We ran GGA-PBEsol on a 2D slab of WPI (remark: doubtful) and found that its E_vac − EF is 4.95 eV.
We ran rVV10 on a sheet of SnGeBi4Se8 (+2.4% biaxial strain in its plane) (remark: doubtful: the k-mesh, or the interpolation on it, may be too coarse) and found that its E_vac − EF is 5.76 eV.
When a 2D slab of WAsBr (biaxial in-plane strain ε = +0.5%) is calculated with GGA-PBEsol, the E_vac − EF is 4.43 eV.
We ran MS2 on a sheet of Re2S3Se (remark: doubtful) and found that its E_vac − EF is 4.39 eV.
We ran r2SCAN meta-GGA on a 2D slab of NbSeTe (biaxial in-plane strain ε = -1%) and found that its E_vac − EF is 5.26 eV.
When a sheet of TiSe2 is calculated with r²SCAN+SOC (remark: doubtful), the E_vac − EF is 5.43 eV.
We ran HSE06 hybrid DFT on a 2D slab of ScTe3 (remark: doubtful: this k-mesh is coarse for a metal) and found that its E_vac − EF is 5.31 eV.
When a 2D slab of TaSnSe4 (uniaxial Δa/a0 = -1.5%, with a the shortest lattice vector) is calculated with GGA-PBEsol, the E_vac − EF is 5.27 eV.
We ran WC on a 2D slab of niobium ditelluride (NbTe2) and found that its E_vac − EF is 4.64 eV.
We ran r²SCAN+rVV10 on a 2D slab of NbWTe4 and found that its E_vac − EF is 5.11 eV.
We ran GGA-PBEsol on a 2D slab of NbW3S8 (uniaxial Δa/a0 = -1.2%, with a the shortest lattice vector) and found that its E_vac − EF is 5.78 eV.
We ran GGA-PBE on a sheet of GeIn2STe3 (remark: doubtful) and found that its E_vac − EF is 4.92 eV.
We ran GGA-PBEsol on a 2D slab of zirconium ditelluride (ZrTe2) (uniaxial Δa/a0 = -0.5%, with a the shortest lattice vector) and found that its E_vac − EF is 4.93 eV.
We ran GGA-PBE on a 2D slab of nickel(II) oxide (NiO) and found that its E_vac − EF is 4.91 eV.
When a 2D slab of carbon (C) (biaxial in-plane strain ε = +1%) is calculated with r2SCAN meta-GGA, the E_vac − EF is 4.36 eV.
When a 2D slab of niobium dioxide (NbO2) (uniaxial Δa/a0 = -0.8%, with a the shortest lattice vector) is calculated with GGA-PBEsol (remark: doubtful: the cells may differ in a second way, such as a distortion that only some of them made, so their differences needn't come from the stated change), the E_vac − EF is 7.01 eV.
We ran r2SCAN meta-GGA on a 2D slab of TiSnTaS6 (remark: doubtful) and found that its E_vac − EF is 5.72 eV.
We ran GGA-PBEsol on a 2D slab of HfSTe and found that its E_vac − EF is 4.76 eV.
When a 2D slab of ordered Zr0.5Ti0.5Te2 (biaxial in-plane strain ε = +1.5%) is calculated with DFT-LDA, the E_vac − EF is 5.15 eV.
When a 2D slab of GeSb2Se4 is calculated with RPBE+SOC (remark: doubtful), the E_vac − EF is 4.84 eV.
We ran AM05 on a 2D slab of RuCoCl6 (remark: doubtful) and found that its E_vac − EF is 5.82 eV.
We ran GGA-PBEsol on a 2D slab of TiMoSe2Te2 (fixed WMoSe2Te2 cell) and found that its E_vac − EF is 4.60 eV.
We ran GGA-PBEsol on a 2D slab of HfTaSe4 (-1% in-plane uniaxial strain perpendicular to the shortest lattice vector) and found that its E_vac − EF is 4.91 eV.
We ran GGA-PBE on a sheet of VSnS2Se2 and found that its E_vac − EF is 5.66 eV.